MS-PBEl predicts that HfZrTi6Ge4 in Amm2 has a formation energy per atom of -0.67 eV atom⁻¹. WC predicts that NaO (sodium peroxide) in Cmce (remark: doubtful: it includes the strain energy of another functional's geometry) has a formation energy per atom of -1.07 eV atom⁻¹. Experiment gives Na2O2 (P-62m) a formation enthalpy of -504.6 kJ/mol, or -1.307 eV/atom (298 K). N12 predicts that Li14Mn2O9 in P-3 (remark: doubtful: it includes the strain energy of another functional's geometry) has a formation energy per atom of -1.63 eV atom⁻¹. PET-OMAD-S (machine-learned potential) predicts that InGa4Sb5 in Imm2 has a formation energy per atom of -0.11 eV atom⁻¹. DFT (LDA) predicts that MoPt2 in Immm has a formation energy per atom of -0.42 eV atom⁻¹. PET-MAD-S 1.6 (machine-learned potential) gives MoPt2Ge3 in Pmc2_1 a formation energy per atom of -0.35 eV atom⁻¹. DFT-PBEsol gives Ru4Ag2CuNi5 in Cm a formation energy per atom of 0.40 eV atom⁻¹. DFT-PBEsol gives Pt4Pd4Zn in I4/mmm a formation energy per atom of -0.16 eV atom⁻¹.